formula & case & method & Ta–ligand phosphoryl O Wiberg bond index & tantalum–oxo Wiberg bond order (WBO) & smallest Wiberg bond order among the Ta–OH bonds & max Wiberg BO for Ta–hydroxo bonds & Ta–OH2 Wiberg bond index \\
\hline
[TaO(HPO4)(OH)3(H2O)]²⁻ anion in water & distorted octahedral, singlet, ligand bound by 1 phosphoryl O, protonated at phosphoryl O; ligand, in any protonation state: phosphate & ωB97M-V/SMD//B3LYP-D4 with no outer waters & 0.59 & 1.65 & 0.58 & 0.78 & 0.20 \\